Computed values

SrCa2N2 (space group P-3m1) / WC / bulk modulus 71 GPa
C18H10Cl2O2Se2 (space group P21/c) / rVV10 / bulk modulus 15 GPa
tetragonal AgNi2AlTe4 (space group I-42m) / r²SCAN / bulk modulus 61 GPa
CoSnH6 (space group R-3) / r²SCAN / bulk modulus 41 GPa
hexagonal NbCrP (space group P-62m) / MACE-MPA-0 (machine-learned potential) / bulk modulus 267 GPa
tetragonal HfNb5WN7 (space group I4mm) / MACE-MPA-0 (machine-learned potential) / bulk modulus 313 GPa
orthorhombic indium(II) sulfide / LDA / bulk modulus 43 GPa
HfIrAu (space group Cmcm) / SevenNet-0 (machine-learned potential) / bulk modulus 179 GPa
La4Zn4SiGe3 (space group C2) / PBEsol / bulk modulus 79 GPa
orthorhombic CoNi7B4 (space group Cmm2) / PBEsol / bulk modulus 281 GPa
monoclinic ZnTlGaSe2Te2 (space group C2) / PBEsol / bulk modulus 32 GPa
hexagonal La3Zn4Si2 (space group P-62m), fixed Sc3Zn4Si2 cell / r²SCAN / bulk modulus 178 GPa